Simulation summary

YAuSnTe3 [P21/m] by r2SCAN -> r2SCAN-calculated gap in the absence of spin-orbit effects 0.72 eV
InAlSnF₆ [Cm] by r2SCAN+rVV10 -> formation energy -2.91 eV per atom
MgTi₃O₆ [R3̄] by HSE06 -> size of the largest magnetic moment inside any titanium atomic sphere 0.45 μ_B
Ta₂Rh₅Pt [Pbam] by r2SCAN -> DOS at EF with SOC 0.54 per eV per atom, cohesive energy including spin-orbit coupling 6.50 eV per atom